Computed values

With r2SCAN+rVV10, we obtain for Bi$_{2}$F$_{4}$S (space group Cmc2$_{1}$) a shear modulus μ of 28 GPa and an E of 72 GPa.

With r2SCAN+rVV10, we obtain for NiBaO₂ (space group Cmcm, no. 63) a bulk modulus B$_{0}$ of 103 GPa.

Calculations on Cd$_{15}$Ga$_{16}$N$_{16}$O$_{16}$Sn (space group P1) with HSE06 yield a theoretical band gap including spin-orbit coupling of 1.13 eV, a theoretical density of 6.54 g/cm^3 and a ΔE vs. competing phases of 131 meV per atom.

Calculations on AlLi$_{3}$O$_{4}$Sr (space group P-1) with r2SCAN+rVV10 yield a volume of 10.7 A^3/atom.